Simulation summary

[r²SCAN+U] Sr2La2CuTi3O12 in P4/mmm, tetragonal: net magnetic moment = 0.00 μB per atom
[DFT-HSE06] Cs2TmNpSe4 in P2/m, monoclinic (remark: 4f levels left out): theoretical least direct gap = 1.50 eV
[DFT-r2SCAN] PdPt2Zn8 in Immm, orthorhombic: theoretical band gap = 0.00 eV
[DFT-r2SCAN] NbV5Mo6 in Immm: interband ε2 (0.5 eV) = 72, interband ε2 (0.75 eV) = 40, interband ε2 (1 eV) = 31, interband ε2 (1.25 eV) = 30, interband ε2 (1.5 eV) = 30, interband ε2 (2 eV) = 27
[DFT-r2SCAN] Ir2PdZn6 in P-31m, trigonal: plasma frequency = 5.14 eV, rms Fermi velocity = 7.24 ×10⁵ m/s, resistivity times mean free path = 14.0 ×10⁻¹⁶ Ω m², lowest plasma frequency = 5.11 eV, highest plasma frequency = 5.16 eV, resistivity times mean free path along best axis = 12.2 ×10⁻¹⁶ Ω m²
[DFT-r2SCAN] Sr2PtAu in P4/mmm, tetragonal: volume = 26.1 Å³ per atom
[DFT-r2SCAN] La2Cu3InSn4 in P-4m2, tetragonal: states at the Fermi level per eV per atom of its element (Sn 5p) = 0.16
[DFT-r2SCAN] SrLa2Zn in P4/mmm, tetragonal: absorption of a small sphere in water (400 to 700 nm) = 27 μm²/μm³, absorption of a small sphere in water (700 to 1350 nm) = 5.7 μm²/μm³
[r²SCAN+rVV10] Cs2SrZnCl6 in Fm-3m, cubic: nearest neighbours (Zn–Cl) = 2.45 Å, nearest neighbours (Sr–Cl) = 2.82 Å, nearest neighbours (Cs–Cl) = 3.73 Å
[DFT-r2SCAN] LaAsO3 in P21/m: bulk over shear modulus = 2.26, longitudinal sound speed = 5.27 km/s, transverse sound speed = 2.78 km/s, mean sound speed = 3.11 km/s, Debye temperature = 383 K, minimum lattice thermal conductivity = 1.0 W/(m K)
[r²SCAN+U] NaSrFeF6 in P212121: site moments (Fe) = 4.08 μB
[r²SCAN shifted to the HSE06 gap with spin–orbit coupling] La2BiH2I in P-3m1: theoretical onset above band gap = 0.09 eV, onset of direct absorption at 10 per μm = 1.70 eV, direct absorption at 589 nm = 21 per μm, efficiency of an ideal solar cell 0.5 μm thick by direct absorption = 30.2 %
[DFT-r2SCAN] Ti6O in P-31m: plasma frequency = 2.57 eV, rms Fermi velocity = 2.51 ×10⁵ m/s, resistivity times mean free path = 19.3 ×10⁻¹⁶ Ω m², lowest plasma frequency = 2.15 eV, highest plasma frequency = 3.26 eV, resistivity times mean free path along best axis = 12.6 ×10⁻¹⁶ Ω m²
[DFT-r2SCAN] MgPt2Ag in P4/mmm: electrons per atom (filled shells, Pt 5d) = 9.3, band centre from the Fermi level (filled shells, Pt 5d) = -2.64 eV, electrons per atom (filled shells, Ag 4d) = 9.8, band centre from the Fermi level (filled shells, Ag 4d) = -4.70 eV
[DFT-r2SCAN] CaYCu2Ge2 in P-3m1, trigonal (remark: metallic, and in good metals electrons carry most of the heat): bulk over shear modulus = 1.85, longitudinal sound speed = 4.81 km/s, transverse sound speed = 2.69 km/s, mean sound speed = 3.00 km/s, Debye temperature = 329 K, minimum lattice thermal conductivity = 0.77 W/(m K)
[DFT-r2SCAN] TiWC in P21/c, monoclinic: mean Bader basin volume (Ti) = 9.4 Å³, mean Bader basin volume (W) = 17.5 Å³, mean Bader basin volume (C) = 10.5 Å³